DFT results

compound  case  theory  remark  result
Co_Al at the coincidence-site-lattice interface between Al-terminated θ-CuAl2(001) and Ta-terminated WC-type TaN(0001)  1.08 nm² of interface per solute atom, surface cell ratio 3:15, relative rotation 15°, residual TaN strain 0.1% / -3.7%  GGA-PBEsol  the same calculation in r2SCAN missed its lab check; an idealized interface, with no sites tried inside the TaN; a lower, rearranged form isn't counted; the conductor would break within itself first; the fracture surfaces are metastable  solute-induced change in the work of separation per solute atom in the Rice-Wang model, solute on the CuAl2 side after fracture (negative = embrittling) -1.13 eV
GaF3(01-12) (6-fold coordinated site)  reaction Ga* + 3 F* + 2 CH3OH(g) → Ga vacancy + GaF(OCH3)2(g) + 2 HF(g) at a top Ga atom (originally bonded to 6 F), lateral cell area of 2.01 nm²  ωB97M-V//r2SCAN+rVV10  r2SCAN+rVV10 missed its lab check on which materials etch  overall reaction energy per removed atom 4.86 eV
antipolar Pbca phase of Hf0.5Zr0.5O2 with Ba substituted on 6.25% of the cation sites and 3.12% of the O sites vacant for charge compensation  +2% biaxial strain relative to the polar phase's (001) plane, lowest-energy orientation for this phase, one Hf15Zr15Ba2O62 SQS cell  r²SCAN  not checked against measurements  ΔE relative to the polar Pca2_1 film -34.5 meV per formula unit
Ru(0001) surface with a 1/4 ML p(2×2) oxygen adlayer in hcp hollow sites  N atom (bonded to H and 2 C, and to Ru of the surface; donating an H bond to O) of intact adsorbed HNEt2, adsorbed at a surface density of 0.99 × 10¹⁴ per cm²  PBEsol ΔSCF on r2SCAN+rVV10 geometries  not checked against measurements  core-level N 1s binding-energy shift (relative to N bonded to H and 2 C in gaseous HNEt2, after adding the adsorbate-free surface's work function) 0.11 eV